Calculated properties

Compound; Symmetry; Theory; Remark; Result
FeYSr3N4; P2_1/m; r²SCAN; -; "maximum local moment m_max 2.22 μ_B; saturation magnetization 0.00 T; magnetic energy difference ΔE = E_other − EFM (lowest-energy other order) -8 meV per magnetic atom"
NiTiSiO5; Cc; r2SCAN+U; the magnetic order is undecided; "maximum local moment m_max 1.71 μ_B; saturation magnetization 0.00 T; magnetic energy difference ΔE = E_other − EFM (lowest-energy other order) 0.0 meV per magnetic atom"
MoTi4; Fmmm; r²SCAN; -; "maximum local moment m_max 0.84 μ_B; saturation magnetization 0.00 T; Fermi-level spin polarization magnitude 0.00 %; magnetic energy difference ΔE = E_other − EFM (lowest-energy other order) -4.8 meV per magnetic atom"
IrSb2O5; Cc; r2SCAN+rVV10; the magnetic order is undecided; "maximum local moment m_max 0.29 μ_B; saturation magnetization 0.02 T; Fermi-level spin polarization magnitude 8 %; magnetic energy difference ΔE = E_other − EFM (lowest-energy other order) 0.0 meV per magnetic atom"
RuV2O5; P-1; r2SCAN+U; -; "maximum local moment m_max 1.48 μ_B; saturation magnetization 0.28 T; Fermi-level spin polarization magnitude 100 %; magnetic energy difference ΔE = E_other − EFM (lowest-energy other order) -66 meV per magnetic atom"
CuZrSbO5; Cc; r2SCAN+rVV10; -; "maximum local moment m_max 0.64 μ_B; Fermi-level spin polarization magnitude 0.00 %; magnetic energy difference ΔE = E_other − EFM (lowest-energy other order) -25 meV per magnetic atom"
AlGaScFeN4; Cm; r²SCAN; -; "maximum local moment m_max 3.28 μ_B; saturation magnetization 0.00 T; Fermi-level spin polarization magnitude 0.00 %; magnetic energy difference ΔE = E_other − EFM (lowest-energy other order) -591 meV per magnetic atom"
YNiCoO4; Pnma; r2SCAN+U; -; "maximum local moment m_max 1.66 μ_B; saturation magnetization 0.33 T; magnetic energy difference ΔE = E_other − EFM (lowest-energy other order) 1 meV per magnetic atom"
RuFeCo2S5; I-4; r2SCAN+rVV10; the magnetic order is undecided; "maximum local moment m_max 2.92 μ_B; saturation magnetization 0.05 T"
Mo2Ni3N4; R-3m; r²SCAN; -; "maximum local moment m_max 1.47 μ_B; saturation magnetization 0.00 T; Fermi-level spin polarization magnitude 0.00 %; magnetic energy difference ΔE = E_other − EFM (lowest-energy other order) -42 meV per magnetic atom"
Ti2FeCoSi; P1; r²SCAN; -; "maximum local moment m_max 2.34 μ_B; saturation magnetization 0.29 T; Fermi-level spin polarization magnitude 1 %"
AlRuVO5; P2/c; r2SCAN+U; -; "maximum local moment m_max 0.94 μ_B; saturation magnetization 0.00 T; magnetic energy difference ΔE = E_other − EFM (lowest-energy other order) -30 meV per magnetic atom"
Fe6IrPd4Pt; P4/mmm; r²SCAN; the magnetic order is undecided; "maximum local moment m_max 3.30 μ_B; saturation magnetization 1.52 T; Fermi-level spin polarization magnitude 61 %; magnetic energy difference ΔE = E_other − EFM (lowest-energy other order) 3 meV per magnetic atom"
MoW2O7; Cmmm; r2SCAN+U+rVV10; -; "maximum local moment m_max 1.21 μ_B; saturation magnetization 0.37 T; Fermi-level spin polarization magnitude 100 %; magnetic energy difference ΔE = E_other − EFM (lowest-energy other order) 11 meV per magnetic atom"
Fe2HfSi2; Pbcm; r²SCAN; -; "maximum local moment m_max 2.12 μ_B; saturation magnetization 0.00 T; Fermi-level spin polarization magnitude 0.00 %; magnetic energy difference ΔE = E_other − EFM (lowest-energy other order) -57 meV per magnetic atom"
Zn3AlCrN4; P1; r²SCAN; the magnetic order is undecided; "maximum local moment m_max 1.71 μ_B; saturation magnetization 0.11 T; Fermi-level spin polarization magnitude 55 %; magnetic energy difference ΔE = E_other − EFM (lowest-energy other order) 0.0 meV per magnetic atom"